Calculated properties

Task: estimate the B3LYP-D4/C-PCM result for the silicon nitride cluster model Si(NH$_2$)$_2$(OH)-NH$_2$ in the second intermediate state of its Si–N bond-breaking reaction with HF in water (3 further explicit waters, etchant at 1 mol/L, associative path; at this point: adduct).
Answer: Si-N bond distance (bond to the leaving group) 1.985 Å, interatomic distance between Si and F in the new bond 1.718 Å and ∠(new ligand–central atom–leaving group) 179 °

Task: estimate the B3LYP-D4/C-PCM result for the first transition state in the aqueous cleavage of the Ge-N bond of Ge(OH)3-NHGeH3 (a cluster model of germanium oxynitride) by HF with H3O⁺ (3 further explicit waters, etchant at 1 mol/L, its parts already together, associative path; at this point: Ge-F forms and H transfer).
Answer: Ge-N bond distance (bond to the leaving group) 1.950 Å, modulus of the imaginary frequency ω$_i$ 130 cm-1, r(Ge–F, forming) 2.423 Å and ∠(forming bond, bond to LG) 172 °

Q: What does DD-r2SCAN give for Mg$_\text{Si}$ in 4H-carborundum (Si_k site, net magnetic moment 1 μB when the charge is -1 and 0 μB when it is -2) (remark: from an extrapolated curve; such barriers missed their lab check, and real ones can be far lower)?
A: The classical hole capture barrier at charge -2 from the configuration coordinate diagram is 0.88 eV.

Q: What does RPBE ΔSCF on r2SCAN+rVV10 geometries give for a C atom (in C5MoO5; bonded to O and Mo, and to Cu of the surface; one of 2 alike) of the adsorbed product of the step Mo(CO)6 → Mo(CO)5* + CO* on bare Cu(111) surface (at a coverage of 1.14/nm²) (remark: its lab check passed, but had no case like this; the product may have lower forms)?
A: The C 1s binding energy (referenced to the Fermi level, calibrated to one measured line) is 285.84 eV.

Task: estimate the DFT (r2SCAN) result for an O$_\text{i}$-O$_\text{i}$ pair in ferroelectric orthorhombic hafnium dioxide (energetically preferred configuration in each charge state) (remark: not checked against measurements).
Answer: relaxation volume for q = -2, E$_F$ at the VBM 14.4 Å3, relaxation volume in charge state -2 with the Fermi level at the conduction band minimum 10.8 Å3, dE_f/dε_∥ ((001) biaxial strain, tension positive, charge state -2, E$_F$ = E$_{VBM}$) -64 meV/% and slope of defect formation energy vs. tensile strain, uniaxial stress along [100], charge -2, Fermi level at the valence band edge 21 meV/%

Q: What does DFT-PBEsol give for Mg and Ti co-doped wurtzite AlN (12.5% and 12.5% of cation sites, respectively) (unstressed, disorder represented by a single Al$_{36}$Mg$_6$Ti$_6$N$_{48}$ quasirandom cell) (remark: not checked against measurements)?
A: The a-axis lattice parameter is 3.178 Å and the c is 4.986 Å.

Q: What does ωB97M(2)//PBE0-D3(BJ) give for the gas-phase reaction TaCl2 → TaCl + Cl (remark: a ground state's spin is unsure; spin-orbit coupling is treated only roughly; the program warned about an electronic state)?
A: The bond dissociation enthalpy (BDE) at 298 K is 531.7 kJ/mol.

Task: estimate the r2SCAN + transition-state theory with a kT/h prefactor result for vacant O site near the boundary between non-crystalline SiO$_2$ and non-crystalline InGaZnO$_4$ (6.4 Å into the amorphous InGaZnO4 from interface 1, total charge 0, reaction: the O vacancy + H2 → 2 H on its cations) (remark: one path at one site in one model; may include a change elsewhere in the stack; not checked against measurements).
Answer: log10 of the ZPE-corrected reverse rate constant in s⁻¹ at 125 °C -2.7 and log10 of the ZPE-corrected reverse rate constant in s⁻¹ at 400 °C 3.9

Q: What does PW6B95-D3(BJ) on a saddle from the learned potential OrbMol-v2 give for the insertion HfF$_4$(g) + SiCl$_2$(g) → Hf(SiCl$_2$F)F$_3$(g) (remark: not checked against measurements; DFT didn't confirm this saddle)?
A: The saddle-point electronic energy relative to the reactant asymptote on the singlet PES (step 2 of 2) is -45.4 kJ/mol.

Q: What does binary-encounter-Bethe (BEB) theory on Hartree-Fock orbitals with an ωB97M-V threshold give for gaseous RhOI (name: iodooxorhodium) (remark: not checked against measurements; its ionization threshold is unsure; Hartree-Fock's electronic state may differ from DFT's)?
A: The maximum total electron ionization cross section σ$_{max}$ is 11.1 Å² and the electron energy at which the ionization cross section peaks is 68 eV.

Q: What does r2SCAN ΔSCF on r2SCAN+rVV10 geometries give for an N atom (in C10H24MoN3; bonded to C and Mo; accepting an H bond from O; one of 2 alike) of the adsorbed product of the step O-H* + Mo(NtBu)2(NMe2)2 → O-Mo(NtBu)2(NMe2)* + HNMe2 on SiO$_2$(101) (α-cristobalite, single SiOH: 4.9 nm⁻²) (at a coverage of 0.61/nm²) (remark: not checked against measurements; the product may have lower forms)?
A: The core-level N 1s binding-energy shift (relative to N bonded to C and Mo in gaseous Mo(NtBu)2(NMe2)2) is 0.71 eV, the initial-state part of the N 1s shift (relative to N bonded to C and Mo in gaseous Mo(NtBu)2(NMe2)2) is 1.16 eV and the final-state (screening) part of the N 1s shift (relative to N bonded to C and Mo in gaseous Mo(NtBu)2(NMe2)2) is -0.45 eV.

Task: estimate the DFT (r2SCAN) result for La$_\text{Y}$ in rhombohedral yttrium oxide fluoride (remark: this charge state isn't settled; may be far off, from a poor partition).
Answer: net atomic charge of La from Bader analysis, defect charge state +3 2.24 e, net atomic charge of La from Bader analysis, defect charge state 0 2.20 e, net atomic charge of La from Bader analysis, defect charge state -1 1.94 e and net atomic charge of La from Bader analysis, defect charge state -2 1.65 e

Q: What does ωB97M-V/SMD//B3LYP-D4 give for the oxidation of the Si-Si bond in the silicon cluster model SiH(SiH$_3$)F-SiH$_3$ by H$_2$O$_2$ in aqueous solution (reactants plus 3 explicit H2O, etchant conc. 1 M, multistep oxidative route) (remark: this method missed its lab check)?
A: The largest free energy barrier at 25 °C measured from the reactants or any preceding minimum is 73.7 kJ/mol, the lg(k/s⁻¹) per bond from Eyring theory at 25 °C and c(etchant) = 1 mol/L is -0.1 and the Eyring log(k$_2$/M⁻¹ s⁻¹) per bond at 25 °C and infinite dilution is -0.1.

Task: estimate the hybrid DFT (HSE06) result for Ge_Mo in free-standing monolayer 2H-MoS$_2$ (remark: such values missed their lab check).
Answer: ε(+1/0) − E$_v$ 0.31 eV, E$_c$ − ε(+1/0) 1.91 eV, defect level ε(+1/0) with respect to the vacuum level -6.06 eV, ε(0/−1) − E$_v$ 1.15 eV, E$_c$ − ε(0/−1) 1.07 eV and defect level ε(0/-1) with respect to the vacuum level -5.22 eV

Task: estimate the PBEsol on r2SCAN+rVV10 geometries result for a free-standing (011) film of 8 cation layers cut from polar orthorhombic (Pca21) ZrO2 (polar axis c, at +3% biaxial strain, with 1 × (OH⁻ added on the positive face and H⁺ added on the negative face) per 40 Å² cell) (remark: not checked against measurements; includes the effect of the field from its faces' net charge; rough, as the bare film leaves this phase).
Answer: ΔE per surface charge pair added by H$_2$O uptake, vs. the bare slab (negative if favorable) -0.593 eV

Q: What does hybrid DFT (HSE06) give for a vacancy of Ga next to interstitial F in wurtzite GaN in P63mc (charge -1, spin 1/2, about C1 symmetry, nucleus: N with 4 Ga at 1.94 to 1.96 Å, 2.92 Å from the atom with the most spin)?
A: The a$_{iso}$(¹⁴N) is 5.82 MHz, the axial part b of the ¹⁴N hyperfine interaction (A∥ = a$_{iso}$ + 2b) is 2.10 MHz, the ¹⁴N NQCC is -0.10 MHz, the EFG asymmetry (V$_{xx}$ − V$_{yy}$)/V$_{zz}$ is 0.85, the spin-up minus spin-down electron count in the atom's Voronoi cell is 0.037 electrons and the atomic s spin population ρ$_s$ (PAW sphere) is 0.003 electrons.

Q: What does r2SCAN+rVV10 give for a bilayer of H-MoSTe (Te-Mo-S from the bottom) on MoSe2 with its upper layer shifted 5/6 of the cell's long diagonal from AbA AcA stacking (sites lettered from the bottom, anions in capitals, strained to a common lattice, AbA BaB is at 1/3) (remark: not checked against measurements)?
A: The E − E(AbA BaB) is 54.91 meV per unit cell, the interlayer distance between facing atomic planes is 3.821 Å and the electrostatic potential difference (vacuum above minus vacuum below) is -1418.3 mV.

Task: estimate the DFT (r2SCAN) result for a Ga atom (bonded to 4 O; 3.81 Å from the defect) at an O vacancy holding one H (charge +1; as H on metal; the missing O was bonded to 3 In; nearest metals In at 2.1 Å, In at 2.1 Å, In at 2.2 Å, Zn at 2.9 Å and Ga at 3.4 Å) in a-InGaZnO$_4$ cooled at a rate of 3 × 10¹² K/s (remark: not checked against measurements; a learned potential made the glass; without the cell's charged background, about 0.2 eV higher per unit of positive charge; with the core hole its sign may differ).
Answer: initial-state chemical shift of the Ga 1s binding energy from its mean in the defect-free film 0.34 eV and ΔE$_B$(Ga 1s, initial state) with respect to the same site in the defect-free cell 0.09 eV

Task: estimate the rev-vdW-DF2 result for CH$_3$CHC(O)CHC on Ru(0001) (remark: this method missed its lab check).
Answer: formation energy relative to CH$_4$(g), H$_2$O(g) and H$_2$(g) 3.87 eV

Task: estimate the hybrid DFT (HSE06) result for Ni$_\text{Zn}$ in zinc(II) oxide (ZnO) (charge state +1, 3 unpaired electrons).
Answer: on-site force constant of Ni along the softest direction 17.3 eV/Å², on-site IFC of Ni (intermediate axis) 18.2 eV/Å² and on-site force constant of Ni along the stiffest direction 18.2 eV/Å²

Q: What does rev-vdW-DF2 with HSE06 band edges give for Cu on Si's site in zinc-blende GeSi in F-43m (with the pure elements as reservoirs) (remark: not checked against measurements)?
A: The formation energy (E$_F$ = E$_g$/2) is 1.17 eV and the stable charge state q at midgap E$_F$ is -1 e.

Q: What does DFT (r2SCAN) give for a free-standing (101) nanofilm (thickness 0.44 nm) of titanium trialuminide (Al$_3$Ti) in I4/mmm (D022 structure, 5 atomic layers, both faces Al-terminated and cut 0.87 Å above the next Al layer) (remark: this method missed its lab check on elements' work functions; magnetic here, unlike the bulk, perhaps spuriously)?
A: The electron work function is 4.02 eV.

Q: What does RPBE//rev-vdW-DF2 give for SiHCl$_2$* ⟶ SiHCl* + Cl* at the Si-terminated (011) facet of PtSi (lattice constants b < a < c) (remark: not checked against measurements)?
A: The reaction energy with each species adsorbed separately is -0.20 eV.

Task: estimate the unimolecular rate theory on ωB97M(2)//PBE0-D3(BJ) result for gaseous Zr(CH3)2Cp2 (10 Pa in a N$_2$ background of 100 Pa) (remark: the same calculation in ωB97M-V missed its lab check on main-group rates; faster routes may be missing).
Answer: log₁₀ of the overall single-step unimolecular decomposition rate (s⁻¹) at 100 °C -10.4, log₁₀ of the overall single-step unimolecular decomposition rate (s⁻¹) at 200 °C -5.6, log₁₀ of the overall single-step unimolecular decomposition rate (s⁻¹) at 300 °C -2.4, log₁₀ of the overall single-step unimolecular decomposition rate (s⁻¹) at 400 °C -0.2 and T(k$_{tot}$ = 0.01 s⁻¹) for one-step unimolecular decomposition 315 °C

Q: What does DFT-PBEsol give for the band of the umbrella of SnH3 bonded to Ge (one mode per cell) at the reacting site after the step SnH4(g) → SnH3* + H* (at the two atoms of one dimer (bare Ge and bare Ge)) on otherwise H-terminated Si(001)-2×1 (cell area 2.4 nm²) (remark: the product may have lower forms)?
A: The ω$_{harm}$ is 616 cm-1.

Q: What does ωB97M-V//ωB97X-D3(BJ) give for the gas-phase dissociation Sn(OMe) → Sn + OCH3 (remark: not checked against measurements; an atom's spin-orbit lowering may be too small)?
A: The D_0 is 3.08 eV.

Task: estimate the one-shot HSE06 on r2SCAN+rVV10 orbitals and geometries result for a freestanding anatase (I41/amd) TiO$_2$ (100) slab with 8 cation layers (-2% in-plane biaxial strain, unpassivated) (remark: not checked against measurements; these methods wrongly put other TiO2 phases below rutile).
Answer: energy relative to the bulk rutile (P42/mnm) phase without strain 109.8 meV per cation and energy of the equally strained crystal that it was cut from relative to the bulk rutile (P42/mnm) phase without strain -63.2 meV per cation

Q: What does scalar-relativistic MP2 give for the Zn + Ba system (two neutral atoms in free space) (state: lowest found, energy reference: free atoms) (remark: not checked against measurements)?
A: The pair interaction energy at an interatomic distance of 1.6 Å is 17.72 eV, the pair interaction energy at an interatomic distance of 1.8 Å is 9.446 eV, the pair interaction energy at an interatomic distance of 2 Å is 5.453 eV, the pair interaction energy at an interatomic distance of 2.2 Å is 3.390 eV, the pair interaction energy at an interatomic distance of 2.4 Å is 2.111 eV and the pair interaction energy at an interatomic distance of 2.6 Å is 1.340 eV.

Task: estimate the hybrid DFT (HSE06) result for orthorhombic Pca2₁ Hf$_{0.25}$Zr$_{0.75}$O$_2$ (unstressed, disorder represented by a single Zr$_{24}$Hf$_8$O$_{64}$ quasirandom cell) (remark: not checked against measurements).
Answer: mean optical dielectric constant 4.62

Q: What does transition-state theory on r2SCAN+rVV10 give for tetrakis(dimethylamido)titanium adsorbed on amorphous Al$_2$O$_3$ with 7.2 OH/nm² (1.11 nm² supercell) (remark: not checked against measurements; one patch of a glass that a learned potential made; the slab has a lower form)?
A: The Arrhenius E$_{des}$ for intact molecular desorption at 250 °C is 1.44 eV, the log10 of the desorption prefactor of the molecularly adsorbed species in s⁻¹ at 250 °C is 22.3, the log10 of the molecular desorption rate constant in s⁻¹ at 150 °C is 5.2, the log10 of the molecular desorption rate constant in s⁻¹ at 250 °C is 8.5, the log10 of the molecular desorption rate constant in s⁻¹ at 350 °C is 10.7 and the log10 of the molecular desorption rate constant in s⁻¹ at 450 °C is 12.3.

Task: estimate the a mean-field microkinetic model on optB88-vdW//rev-vdW-DF2 (worse than guessing on published processes) result for thermal atomic layer deposition of iridium on the Ir(111) surface from Ir(MeCp)(chd) followed by O$_2$ and then NH$_3$ (doses: 10 Pa for 2 s then 100 Pa for 10 s then 100 Pa for 10 s, with 5 s purges, chd: 1,3-cyclohexadiene) (remark: this model missed its lab check; the model has no sink for the precursor's carbon, so any that stays limits growth; no growth of Ir; that may be false, as this functional puts deposition too far uphill; the outcome rests on a by-product's vapour pressure, which is very unsure).
Answer: net per-cycle Ir growth at 400 °C 0.14 atoms/nm²

Task: estimate the DFT (r2SCAN) result for ruthenium monoaluminide (RuAl) in Pm$\bar{3}$m ([111] tensile deformation with full transverse and shear relaxation) (remark: run without spin, though a magnetic state lies lower at the highest stress; past the first instability in r2SCAN).
Answer: true stress σ at a tensile strain of 30% 24.0 GPa